Computed values

the gas-phase abstraction Ru(dmpd)2 + OH → Ru(CH3C(CH2)CHC(CH2)CH2)(dmpd) + H2O, dmpd: 2,4-dimethylpentadienyl by transition-state theory with Eckart tunneling on ωB97M-V//ωB97X-D3(BJ) (remark: not checked against measurements; overstated, as the saddle lies below the reactants) → log10 of the reaction probability per collision (100 °C, high-pressure limit) -0.9, log10 of the reaction probability per collision (200 °C, high-pressure limit) -1.5, log10 of the reaction probability per collision (300 °C, high-pressure limit) -1.9, log10 of the reaction probability per collision (400 °C, high-pressure limit) -2.1
non-crystalline HfO2 with 6.7 surface OH groups per square nanometer, reaction O-[C4H12NSi]* + HfCp(OMe)3 → O-Hf(C5H5)(OMe)2* + [C4H12NSi]OMe (HfCp(OMe)3 = (cyclopentadienyl)trimethoxohafnium) at a full inhibitor layer of bis(dimethylamino)dimethylsilane (bound by SiMe2(NMe2)2 + H* → SiC4H12N* + C2H7N; 1.7 per nm²), 1.19 nm² cell, gas at 10 Pa by transition-state theory on rev-vdW-DF2//r²SCAN+rVV10 (remark: not checked against measurements; no saddle was found; one patch of a glass that a learned potential made; the products lie above the transition state; with estimated vibrations) → log10 of the reaction probability per collision (250 °C) -13.7
bare TiN(100), reaction Ru(chd)(CO)3 → Ru(chd)(CO)2* + CO* (Ru(chd)(CO)3 = tricarbonyl(1,3-cyclohexadiene)ruthenium) at a full inhibitor layer of acetic acid (bound by AcOH → C2H3O2* + ½ H2; 5.6 per nm²), 1.78 nm² cell, gas at 10 Pa by transition-state theory on rev-vdW-DF2//r²SCAN+rVV10 (remark: not checked against measurements; from a constrained structure, not a true saddle; with estimated vibrations) → log10 of the reaction probability per collision (250 °C) -41.0
gas-phase protolysis Rh(C2H4)2(acac) + HCl → Rh(C2H4)2Cl + Hacac, Hacac: acetylacetone (enol), acac: acetylacetonate by transition-state theory with Eckart tunneling on ωB97M-V//ωB97X-D3(BJ) (remark: this method missed its lab check on rates) → log10 of the reaction probability per collision (100 °C, high-pressure limit) -7.4, log10 of the reaction probability per collision (200 °C, high-pressure limit) -6.6, log10 of the reaction probability per collision (300 °C, high-pressure limit) -6.1, log10 of the reaction probability per collision (400 °C, high-pressure limit) -5.8
gas-phase oxygen transfer Rh(acac)(CO) + N2O → RhO(acac)(CO) + N2, acac: acetylacetonate by transition-state theory with Eckart tunneling on ωB97M-V//ωB97X-D3(BJ) (remark: this method missed its lab check on rates; spin-contaminated; needs a change of spin, so may be far slower) → log10 of the reaction probability per collision (100 °C, singlet path, high-pressure limit) -11.9, log10 of the reaction probability per collision (200 °C, singlet path, high-pressure limit) -10.3, log10 of the reaction probability per collision (300 °C, singlet path, high-pressure limit) -9.3, log10 of the reaction probability per collision (400 °C, singlet path, high-pressure limit) -8.5
bare W(110), reaction [C5H7O2]* + Mo(C6H6)2 → [C5H7O2]Mo(C6H6)* + C6H6 at a full inhibitor layer of acetylacetone (enol) (bound by Hacac → C5H7O2* + ½ H2; 2.7 per nm²), 1.48 nm² cell, gas at 10 Pa by transition-state theory on r²SCAN+rVV10 (remark: not checked against measurements; a structure isn't fully relaxed; from a constrained structure, not a true saddle; with estimated vibrations) → log10 of the reaction probability per collision (250 °C) -19.3
amorphous Ta2O5 with 4.7 OH per nm², reaction O-H* + MoO2Br2 → O-MoO2Br* + HBr, 1.27 nm² cell, gas at 10 Pa by transition-state theory on optB88-vdW//r²SCAN+rVV10 (remark: r2SCAN+rVV10 missed its lab check on sticking probabilities; a lower path may exist; one patch of a glass that a learned potential made; the slab has a lower form; with estimated vibrations) → log10 of the reaction probability per collision (250 °C) 0.0
gas-phase reaction RuO4 + Si(OH)2(OSiH3)2 → RuO3(OSi(OH)(OSiH3)2)(OH), second reactant: a molecular model of a geminal silanol; surface modeled: silica by transition-state theory with Eckart tunneling on ωB97M-V//ωB97X-D3(BJ) (remark: not checked against measurements) → log10 of the reaction probability per collision (100 °C, high-pressure limit) -21.9, log10 of the reaction probability per collision (200 °C, high-pressure limit) -18.5, log10 of the reaction probability per collision (300 °C, high-pressure limit) -16.3, log10 of the reaction probability per collision (400 °C, high-pressure limit) -14.7
the gas-phase ligand exchange MoOCl4 + AlH3 → MoH(O)Cl3 + AlH2Cl by transition-state theory with Eckart tunneling on ωB97M-V//ωB97X-D3(BJ) (ωB97X-V for some structures) (remark: not checked against measurements; in ωB97M-V at 300 °C it's limited by collisions, so only an upper bound; overstated, as the saddle lies below the reactants) → log10 of the reaction probability per collision (100 °C, high-pressure limit) 0.0, log10 of the reaction probability per collision (200 °C, high-pressure limit) 0.0, log10 of the reaction probability per collision (300 °C, high-pressure limit) 0.0, log10 of the reaction probability per collision (400 °C, high-pressure limit) 0.0
gas-phase reaction MoOF4 + SiH(OSiH3)3 → MoO(Si(OSiH3)3)F3 + HF, second reactant: a molecular model of a hydride; surface modeled: silica by transition-state theory with Eckart tunneling on ωB97M-V//ωB97X-D3(BJ) (remark: not checked against measurements; another of the model's groups binds in the highest saddle, which may lie too low) → log10 of the reaction probability per collision (100 °C, high-pressure limit) -28.9, log10 of the reaction probability per collision (200 °C, high-pressure limit) -24.1, log10 of the reaction probability per collision (300 °C, high-pressure limit) -20.9, log10 of the reaction probability per collision (400 °C, high-pressure limit) -18.6
the gas-phase reaction Si(CH3)3(NHSi(CH3)3) + cyclo[NHSiH2NHSiH2] → Si(CH3)3(NHSiH2NHSiH2NHSi(CH3)3), second reactant: a molecular model of a silazane ring of two Si; surface modeled: silicon nitride by transition-state theory with Eckart tunneling on ωB97M-V//ωB97X-D3(BJ) (remark: not checked against measurements; a structure keeps a stray imaginary mode) → log10 of the reaction probability per collision (100 °C, high-pressure limit) -19.1, log10 of the reaction probability per collision (200 °C, high-pressure limit) -16.8, log10 of the reaction probability per collision (300 °C, high-pressure limit) -15.3, log10 of the reaction probability per collision (400 °C, high-pressure limit) -14.2
AlN(0001), with NH2 on three in four of the top Al atoms and NH3 on the rest, reaction Mo(PhEt)2 → Mo(PhEt)* + PhEt (Mo(PhEt)2 = bis(ethylbenzene)molybdenum), 1.00 nm² cell, gas at 10 Pa by transition-state theory on rev-vdW-DF2//r²SCAN+rVV10 (remark: this method missed its lab check on sticking probabilities; a lower path may exist; a structure isn't fully relaxed; from a constrained structure, not a true saddle; the polar slab has an unscreened field; with estimated vibrations) → log10 of the reaction probability per collision (250 °C) -14.5